Q: What does r2SCAN on r2SCAN+rVV10 geometries give for a Co atom (bonded to 5 C and Co; one of 2 alike) of intact adsorbed dicobalt hexacarbonyl tert-butylacetylene on surface-fluorinated (-111)-oriented monoclinic HfO2 (fluorine areal density 18.3 nm⁻²) (coverage 0.76 per nm²) (remark: the surface is metastable, as it has a lower form; a bond of the surface opens; less sure, as electrons probably drifted into a level that the hole pulls down)?
A: The Bader atomic charge q(Co) in the core-hole final state, hole charge counted is 0.40 e and the number of electrons gained by the adsorbate on core-hole formation from Bader analysis, which overestimates the charge transfer is 0.05.

Task: estimate the r2SCAN on r2SCAN+rVV10 geometries result for a surface Co atom (bonded to 9 Co, and to C of the adsorbate; level with the adsorbate-free surface's top heavy atom; one of 3 alike) beside the adsorbed product of the step AlMe3 → AlMe2* + Me* on clean Co(0001) (coverage 1.19 per nm²) (remark: the product may have lower forms).
Answer: Bader charge on Co in the ground state 0.12 e, Bader atomic charge q(Co) in the core-hole final state, hole charge counted -0.01 e, local spin moment ms(Co) in the ground state 1.82 μB and Co local magnetic moment (spin part, with core hole) 0.48 μB

Q: What does r²SCAN give for a single Co impurity atom in a bond-switched amorphous SiO2 network at ordinary density (charge 0, mean over cells) (remark: the glass is a bond-switching model; an electronic state is unsure)?
A: The QTAIM charge of Co at the transition state of migration is 0.30 e, the net spin moment at the migration saddle point is 3 μB, the dNN(Co) at the migration transition state is 2.16 angstrom and the saddle-point strain energy of the amorphous network during migration is 0.52 eV.

Task: estimate the r²SCAN result for an extra Co atom in amorphous SiO2 with one OH group to six Si (charge 0, mean over cells) (remark: the glass is a bond-switching model; a saddle is unconfirmed).
Answer: QTAIM charge of Co at the transition state of migration 1.08 e, net spin moment at the migration saddle point 3 μB, dNN(Co) at the migration transition state 1.53 angstrom and saddle-point strain energy of the amorphous network during migration 7.05 eV

Task: estimate the r2SCAN on r2SCAN+rVV10 geometries result for a Co atom (bonded to 3 C and N, and to 2 Ir of the surface) of intact adsorbed Co(CO)3(NO) on (111) surface of iridium with 25% of its fcc hollows occupied by oxygen in a 2×2 superstructure (coverage 0.98 per nm²) (remark: partly dissociated, with a bond stretched by over 18%; at best metastable, as a reacted form is lower).
Answer: Bader charge on Co in the ground state 0.68 e, Bader atomic charge q(Co) in the core-hole final state, hole charge counted 0.48 e and number of electrons gained by the adsorbate on core-hole formation from Bader analysis, which overestimates the charge transfer 1.02

Task: estimate the r2SCAN on r2SCAN+rVV10 geometries result for a Co atom (in C5H5Co; bonded to 5 C, and to 4 W of the surface) of the adsorbed product of the step Co(C5H5)(CO)* → Co(C5H5)* + CO* (earlier: CoCp(CO)2 dissociates at its bond to CO) on clean W(110) (coverage 0.88 per nm²) (remark: the product may have lower forms).
Answer: Bader charge on Co in the ground state -0.15 e, Bader atomic charge q(Co) in the core-hole final state, hole charge counted -0.15 e and number of electrons gained by the adsorbate on core-hole formation from Bader analysis, which overestimates the charge transfer 0.96

Task: estimate the r²SCAN result for an additional cobalt atom in the amorphous TeO2 matrix (charge 0, mean over cells) (remark: a learned potential made the glass).
Answer: QTAIM charge of Co at the transition state of migration 1.32 e, net spin moment at the migration saddle point 3 μB, dNN(Co) at the migration transition state 1.88 angstrom and saddle-point strain energy of the amorphous network during migration 5.51 eV